{"formula": "ordered Cd0.25Zn0.75Te", "sg": "No. 215", "xc": "DFT-r2SCAN", "explicit (electron-phonon) part of the temperature derivative of the energy gap at 300 K [meV/K]": -0.27, "zero-point vibrational correction to the bandgap without lattice expansion [meV]": -36, "vibrational correction to the static bandgap at 300 K without lattice expansion [meV]": -100}